We ran r²SCAN with HSE06 band edges on a missing Mg atom (VMg) in ordered Mg₀.₂₅Zn₀.₇₅Se (space group I4̄2m) (under the most favorable growth conditions for the defect) (remark: further charges may be stable) and found that its formation energy with the Fermi level at midgap is 1.31 eV.
When the (100) surface of Ca3Zn2Al4 (space group C2/m) (ending in Ca over Al) is calculated with r²SCAN, the E_vac − E_F is 2.88 eV.
When the (101) face of strontium bismuth tantalate (SrBi₂Ta₂O₉) (space group I4/mmm) (terminated by a half layer of O over Sr, from the bulk band edges) is calculated with r²SCAN, the conduction band minimum below the vacuum level is 2.23 eV. Experiment gives SrBi2Ta2O9 (Cmc21) an electron affinity of 3.4 eV (film, XPS).
We ran r²SCAN+rVV10 with HSE06 band edges on Sb on Te's site in SrTe2F10 (space group C2/c) (in the growth that favours it most) and found that its formation energy with the Fermi level at midgap is 0.23 eV.
We ran r²SCAN on the Ga_Pd + Pd_Ga antisite pair in YPdGa (space group Pnma) (charge: 0) and found that its E_f (close antisite pair) is 0.57 eV.
When a random substitutional alloy of Ba₂LaNb₀.₇₅Bi₀.₂₅O₆ (space group C2/m) is calculated with HSE06, the theoretical band-gap energy (incl. SOC) is 4.07 eV.
When the (010) surface of Ca2PN3 (space group Cmce) (ending in Ca over N, from the bulk band edges) is calculated with HSE06, the ionization energy is 2.82 eV.
When Mn₂VSe₃ (space group P2₁/m) is calculated with r²SCAN+rVV10, the area-normalized exfoliation energy is 20.1 meV/Å², the E_exf is 72 meV per atom, the Fermi-level DOS of the isolated layer is 0.22 per eV per atom, the monolayer work function is 5.37 eV and the layer height h from lowest to highest nucleus is 3.72 angstrom.
When As-site C (CAs) in ordered GaAs₀.₈₇₅P₀.₁₂₅ (space group F4̄3m) (4a (0, 0, 0)) is calculated with r²SCAN with HSE06 band edges, the ε(0/-) − E_v is 0.03 eV and the E_c − ε(0/-) is 1.46 eV.
We ran r²SCAN on the (001) face of SrAl₂SiO₃N₂ (space group P2₁2₁2₁) (terminated by O over SrAlO, from the bulk band edges) and found that its ionization energy is 5.24 eV.
When N on O's site next to interstitial H in anatase TiO2 (space group I41/amd) is calculated with HSE06, the association energy (positive = bound) for Fermi energy at the conduction band edge is 0.54 eV and the association energy (positive = bound) for neutral defects is 2.51 eV.
When the (101) face of CaV₃O₈ (space group C2/m) (terminated by O over O and 2 O, from the bulk band edges) is calculated with r²SCAN+U, the conduction band minimum below the vacuum level is 5.74 eV.